Calculated properties

DFT-PBE run on beta-Ga2Se3 (#9) finished: average nearest-neighbor distance around Se (CN = 2) = 2.458 Å
DFT-PBE run on SnGeTe2 (Pm) (remark: doubtful: it includes the strain energy of another functional's geometry) finished: ΔE_mix vs. R3m GeTe and R3m SnTe = 20.32 meV atom⁻¹